{"formula": "cubic scandium(III) oxide", "sg": "Ia-3", "case": "interstitial Mo atom", "xc": "r²SCAN", "distance between Mo and its nearest neighbor O in the +6 charge state [Å]": 1.89, "distance between Mo and its nearest neighbor O in the +5 charge state [Å]": 1.90, "distance between Mo and its nearest neighbor O in the +4 charge state [Å]": 1.97, "distance between Mo and its nearest neighbor O in the +3 charge state [Å]": 2.08, "distance between Mo and its nearest neighbor O in the +1 charge state [Å]": 2.17, "distance between Mo and its nearest neighbor O in the 0 charge state [Å]": 2.20}